H_i in low-density a-InGaZnO₄ (ρ = 4.75 g/cm³), 168-atom sample no. 8, Fermi level at the conduction band minimum, against ½H2 by HISS (remark: a learned potential made the glass; the activation energy is too high, to judge by measurements) => E_f + Em (lowest formation energy, long-range migration barrier), q = +1 0.97 eV